Task: estimate the rev-vdW-DF2//r2SCAN+rVV10 result for the ligand transfer F* + AlCl(CH3)2 → CH3* + AlFCl(CH3), which hands CH3 to a top Al atom (originally bonded to 2 O and 2 F; already with 2 CH3 in place of as many F) on surface-fluorinated α-Al₂O₃(0001), 10.2 F nm⁻² (1.37 nm² supercell) (remark: not checked against measurements; the starting surface has a lower form).
Answer: E_ads before reaction (negative = bound) -1.37 eV and ΔE_rxn (separated reactants → adsorbed products, before desorption) 1.03 eV

Task: estimate the r2SCAN result for an O atom (bonded to 2 In and 1 Ga; 2.67 Å from the defect) at interstitial H (charge -1; as H on metal; nearest metals In at 2.0 Å, In at 2.0 Å, Ga at 2.6 Å, Zn at 3.2 Å and In at 3.3 Å) in In-Ga-Zn oxide (amorphous, 2:3:1 metal atomic ratio) (remark: not checked against measurements; a learned potential made the glass; usually not the lowest form at this charge; without the cell's charged background, about 0.2 eV higher per unit of positive charge; with the core hole its sign may differ).
Answer: O 1s BE shift (initial state only) vs. mean O BE of the defect-free film -0.16 eV and initial-state O 1s core-level binding energy shift relative to the same atom in the defect-free structure -0.10 eV

Task: estimate the rev-vdW-DF2 result for a van der Waals heterostructure of monolayer PtS₂ on polar monolayer Ga₂S₃ (α-In₂Se₃ structure) (1×1 PtS₂ overlayer on the sixfold side of a 1×1 polar layer strained to match it, polarization directed away from the overlayer) (remark: not checked against measurements; this method probably binds layers somewhat too strongly).
Answer: layer-layer binding energy 18.96 meV/Å²

Q: What does r2SCAN on HSE06 geometries give for the Be–B complex (Be_B–B_N) in h-BN (at the measured lattice, charge 0, spin 1/2, about Cs symmetry, nucleus: Be with 3 N at 1.59 to 1.92 Å, part of the defect, 2.15 Å from the atom with the most spin) (remark: the sign means little, as η is near 1)?
A: The beryllium-9 nuclear quadrupole coupling constant (NQCC) is -1.81 MHz.

Q: What does HSE06 give for Y on Ge's site in rutile GeO2 (P42/mnm) (net spin 1 μB at charge 0 and 0 μB at charge -1) (remark: such values missed their lab check)?
A: The effective mode energy in charge state 0, one-dimensional 0/-1 configuration coordinate is 26 meV, the lattice relaxation energy in charge state -1, starting from the relaxed structure of charge state 0 is 1.34 eV, the dimensionless Huang–Rhys coupling constant S for the defect relaxing in charge state -1 from its charge 0 geometry is 36, the effective mode energy in charge state -1, one-dimensional 0/-1 configuration coordinate is 31 meV and the 0 K emission peak width (FWHM) for capture of a CBM electron by the 0 charge state is 0.58 eV.

Q: What does ωB97M-V/SMD//B3LYP-D4 give for the aqueous oxidation of the Si-P bond of Si(OH)3-PH2 (a cluster model of phosphorus-doped silicon) by HO2⁻ (explicit solvation by 3 extra waters, 1 molar etchant, oxidation in more than one elementary step) (remark: this method missed its lab check)?
A: The ΔE‡_elec(gas) contribution to ΔG‡ (25 °C) is 113.8 kJ mol⁻¹, the ΔΔG‡_solv (continuum model, 25 °C) is -56.2 kJ mol⁻¹, the ZPE contribution to ΔG‡ at 25 °C is -9.8 kJ mol⁻¹, the finite-temperature enthalpy correction to the Gibbs free energy barrier (without ZPVE) at 25 °C is 0.2 kJ mol⁻¹ and the activation entropy term −TΔS‡ at 25 °C is 2.8 kJ mol⁻¹.

Q: What does r2SCAN ΔSCF on r2SCAN+rVV10 geometries give for an Al atom (in C2H8AlN2; bonded to N and C, and to 2 N of the surface) of the adsorbed product of the step N-AlEt2* + N2H4 → N-AlEt(NHNH2)* + C2H6 (earlier: AlEt3 monomer binds at N-H and loses Et as C2H6) on AlN(101̄0) slab with each top Al terminated by a single NH₂ and each top N by a single H (surface coverage 1.08 nm⁻²) (remark: not checked against measurements; the product may have lower forms)?
A: The Al 2p3/2 core-level shift relative to Al bonded to 3 C in gas-phase AlEt3 is -1.69 eV, the initial-state part of the Al 2p3/2 shift (relative to Al bonded to 3 C in gaseous AlEt3) is -0.43 eV and the final-state (screening) part of the Al 2p3/2 shift (relative to Al bonded to 3 C in gaseous AlEt3) is -1.26 eV.

Q: What does PBEsol on HSE06 geometries give for Mg on In's site next to Mg on In's site in bixbyite In2O3 (Ia-3) (charge -1, spin 1/2, on the In site with 6 O at a mean 2.18 Å and the In site with 6 O at a mean 2.19 Å, about C1 symmetry, nucleus: Mg with 6 O at 2.12 to 2.26 Å, part of the defect, 2.26 Å from the atom with the most spin) (remark: this charge is never the stable one)?
A: The e²qQ/h for ²⁵Mg is 5.07 MHz and the spin-up minus spin-down electron count in the atom's Voronoi cell is -0.004 electrons.

Q: What does r2SCAN+rVV10 give for non-polar orthorhombic HfO₂ (space group Pbcn) co-doped with 3.12 cat.% Sr and 3.12 cat.% W (fully relaxed, single Hf₃₀SrWO₆₄ SQS) (remark: not checked against measurements)?
A: The relative energy (polar Pca2_1 phase = 0) is 47.0 meV per formula unit.

Q: What does rev-vdW-DF2 with HSE06 band edges give for interstitial Ar in Al2SbAs (P-4m2) (an ordered alloy, with the pure elements as reservoirs) (remark: a lower state may be missing; not checked against measurements)?
A: The formation energy for E_F in the middle of the band gap is 3.44 eV and the equilibrium charge state for a mid-gap Fermi level is 0.00 e.

Q: What does r2SCAN on r2SCAN+rVV10 geometries give for a C atom (bonded to 3 H and C; one of 4 alike) of intact adsorbed Hf(NEtMe)4 on adsorbate-free Cu(111) (surface coverage 0.67 nm⁻²) (remark: the hole is probably overscreened in this small cell; a charge-transfer final state, so the main line may lie higher)?
A: The final-state partial charge on C from Bader analysis, including the charge of the core hole is -1.13 e and the Bader electrons gained by the adsorbate upon core-hole creation (overestimates the charge transfer) is 0.61.

Task: estimate the RPBE on r2SCAN geometries result for substitutional palladium on an titanium site in a-Ti₃₈B₂₅N₃₇ (site-averaged) (remark: not checked against measurements; a learned potential made the glass).
Answer: E_f of the substitutional defect relative to bulk Pd and bulk Ti 2.60 eV

Task: estimate the r2SCAN result for layered hexagonal (held flat) AlN with Zn on 25% of the cation sites and Mo on 8.33% of the cation sites (stress-free, one quasi-random Al32Zn12Mo4N48 cell) (remark: not checked against measurements; an electronic state is unsure).
Answer: cell parameter a 3.338 Å and unit-cell dimension along the c axis 4.329 Å

Task: estimate the r2SCAN+rVV10 result for the reaction O-H* + SiH3(NiPr2) → O-SiH3* + HNiPr2 (first ligand exchange) on (0001) face of 4H-SiC with one OH bound to each top Si atom (0.98 nm² supercell) (remark: on the hexagonally stacked one of this polytype's two terraces).
Answer: TS distance between the H and N atoms that become bonded 1.21 Å, TS distance between the Si and O atoms that become bonded 2.99 Å, R(O-H) in the transition-state geometry, bond broken 1.35 Å, R(Si-N) in the transition-state geometry, bond broken 1.82 Å and lower bound on the imaginary frequency of the transition state 568 cm^-1

Q: What does r2SCAN give for an In atom (with a share of the trapped electrons; neighbours O at 2.11, 2.20, 2.21 and 2.27 Å; nearest metal In at 3.02 Å; 3.26 Å from the defect) at interstitial H (charge -1; as a hydroxyl; nearest metals Zn at 2.4 Å, Zn at 2.5 Å, Ga at 2.9 Å, Ga at 3.2 Å and In at 3.3 Å) in In-Ga-Zn oxide (amorphous, 3:1:2 metal atomic ratio) (remark: not checked against measurements; a learned potential made the glass; it may ionize in a larger cell; metals trap two of the electrons, and in HSE06 such forms are almost never as stable as charge +1; includes a lasting rearrangement of the glass; without the cell's charged background, about 0.2 eV higher per unit of positive charge; with the core hole its sign may differ)?
A: The In 1s BE shift (initial state only) vs. mean In BE of the defect-free film is 0.19 eV and the initial-state In 1s core-level binding energy shift relative to the same atom in the defect-free structure is 0.12 eV.

Task: estimate the r2SCAN+rVV10 on r2SCAN geometries result for (0001) cleavage through a layer of substitutional Zn on Ru sites in hexagonal Ru (#194) (3.95 Zn atoms/nm² (1 per 4 primitive surface cells), charge-neutral supercell, cleaved between atomic layers 2.13 Å apart) (remark: not checked against measurements; r2SCAN probably overstates the clean faces' magnetism).
Answer: relaxed W_sep (total for the two surfaces) 5.69 J/m^2